r²SCAN+rVV10//rev-vdW-DF2 run on the reaction HCOOH* → CHOH* + O* on Ru(0001) precovered with 1.3 (Cp) per nm², 1.59 nm² cell (remark: the same calculation in rev-vdW-DF2 missed its lab check on clean surfaces' barriers; the clean surface's cell may differ in width) finished: E_TS(covered) − E_TS(clean), both relative to the gas phase = 0.28 eV
r²SCAN+rVV10//rev-vdW-DF2 run on the reaction Ir(CH2CHCHCH2)(Cp)* + O* → Ir(cyclo[CCHCHCHCH])(CH2CHCHCH2)* + OH* on Ir(111) precovered with 7.4 O per nm², 1.61 nm² cell (remark: the same calculation in rev-vdW-DF2 missed its lab check on clean surfaces' barriers; the clean surface's cell may differ in width) finished: E_TS(covered) − E_TS(clean), both relative to the gas phase = 0.55 eV
rev-vdW-DF2 run on step MoO2Br2* + B* → MoO2Br* + BBr* on Mo(110) with a preadsorbed B coverage of 23.2 nm⁻², 1.12 nm² cell (remark: this method missed its lab check on clean surfaces' barriers) finished: E_TS(covered) − E_TS(clean), both relative to the gas phase = 2.32 eV
RPBE//rev-vdW-DF2 run on the reaction Rh(C2H4)2(acac)* → Rh(CH3C(O)CHC(CH2)O)(C2H4)2* + H* on Rh(211) precovered with 11.2 H per nm², 1.78 nm² cell, acac: acetylacetonate (remark: it binds differently on the clean surface) finished: E_TS(covered) − E_TS(clean), both relative to the gas phase = 0.98 eV